[HSE06] tetragonal InZn2LiSe4 [I-42m, no. 121]: mean atomic volume = 24.5 A^3/atom
[r2SCAN+D3(BJ)-ATM] orthorhombic Al3Ca2 [Immm, no. 71]: mean atomic volume = 24.1 A^3/atom
[HSE06+BSE] Li2SrO2 [P-3m1]: Eb^exc of the direct-exciton ground state = 0.786 eV, lowest bright exciton energy = 5.369 eV, BSE refractive index at 589 nm = 1.919
[r2SCAN+D3(BJ)-ATM] β-YPS [C2/m, no. 12]: static k value = 8.6
[r²SCAN] tetragonal PtZrHf2 [P4/mmm, no. 123]: density of states within about 0.2 eV of the Fermi energy = 0.814 states/eV per atom, Fermi velocity averaged over the Fermi surface = 3.593 10⁵ m/s, polarization-averaged intraband plasma energy = 4.188 eV, unscreened plasma energy in the basal plane = 4.441 eV, c-axis Drude plasma frequency = 3.628 eV, ρ0λ averaged over transport directions = 12.20 10⁻¹⁶ Ω m²
[WC] trigonal Sr2CN2F2 [P-3m1, no. 164], +0.5% uniaxial strain along [1-100]: strain energy Es = 0.080 meV atom⁻¹, stress along the uniaxial loading direction (positive for tension) = 0.349 GPa
[r²SCAN] triclinic AlGaMgSeS2Te [P1, no. 1], +1.6% biaxial strain in the (001) plane, other dimensions held (remark: without LO-TO splitting): top zone-centre optical mode = 425 cm⁻¹
[PET-OMAD-S (machine-learned potential)] trigonal Zn4CdMg3Se8 [P3m1, no. 156]: mean atomic volume = 24.5 A^3/atom
[r²SCAN] orthorhombic TlRb2I3 [Immm, no. 71]: mean atomic volume = 48.3 A^3/atom
[r²SCAN] triclinic AlInBeTeSe3 [P1, no. 1], at 6 GPa: cell length a = 5.521 Å, unit-cell edge length b = 5.545 Å, cell parameter along the c axis = 6.542 Å, crystallographic density Dx = 5.251 g/cm^3, avg. NN distance rNN = 2.310 Å, shortest Se–neighbor distance in the first coordination shell = 2.208 Å
[HSE06] orthorhombic WMo3N2 [Pmm2, no. 25]: mean atomic volume = 11.8 A^3/atom
[MS1] tetragonal NbW2B2 [P4/mbm, no. 127]: mean atomic volume = 11.8 A^3/atom
[HSE06] orthorhombic MoVTi2N2 [Imm2, no. 44], -2% uniaxial strain along [001]: calculated VBM–CBM gap = 0.00 eV
[PET-OMat-S (machine-learned potential)] tetragonal Ir2BaSb2 [I4/mmm, no. 139]: formation energy per atom = -0.46 eV/atom
[HSE06+D3] rhombohedral carbonyl sulphide [R3m, no. 160]: cell length a = 6.356 Å, cell parameter along the c axis = 5.883 Å, crystallographic density Dx = 1.454 g/cm^3, avg. NN distance rNN = 1.290 Å; vs observed: a = 6.21, c = 5.87 Å (F0_2, below 135 K)
[PBEsol] trigonal Zn3Mg3S2Te4 [P3m1, no. 156]: directional harmonic mean hole mass ⟨1/mh*⟩⁻¹ = 0.313 m_e, GH = 15.99 GPa, Hill Young's modulus EH = 43.08 GPa, second-order elastic constant C11 = 70.40 GPa, second-order elastic constant C12 = 36.01 GPa
[r²SCAN] trigonal Y2CaTe3 [P-3m1, no. 164] (remark: doubtful): ρab (phonon-limited, 300 K) = 75.77 μΩ-cm, phonon contribution to the c-axis resistivity at 300 K = 466.0 μΩ-cm, electron-phonon interaction constant lambda = 0.699, electronic mean free path at T = 300 K = 3.249 nm
[LDA] BaPtAs2O8 [C2/m] (remark: doubtful: it includes the strain energy of another functional's geometry): formation energy per atom = -1.72 eV/atom
[LDA] rhombohedral CaSrF4 [R-3m, no. 166]: calculated VBM–CBM gap = 6.57 eV
[CAM-B3LYP] trigonal Zn3Cd3S2Te4 [P3m1, no. 156], +2.25% shear strain between [1-100] and [0001]: calculated VBM–CBM gap = 3.38 eV
[HSE06] cubic GaCoIrSc [F-43m, no. 216]: formation energy per atom = -0.67 eV/atom
[rMS-RPBEl] V2B [I4/mcm]: density of states within about 0.4 eV of the Fermi energy = 0.580 states/eV per atom
[EAM (force field)] trigonal AlAgCo2 [P3m1, no. 156]: GH = 45.35 GPa, Hill Young's modulus EH = 121.9 GPa, second-order elastic constant C11 = 197.5 GPa, second-order elastic constant C12 = 110.6 GPa, second-order elastic constant C13 = 88.87 GPa, second-order elastic constant C33 = 201.5 GPa
[PBEsol] tetragonal Ca4AsSbO [I4mm, no. 107], +0.8% biaxial strain in the (100) plane: mean atomic volume = 24.1 A^3/atom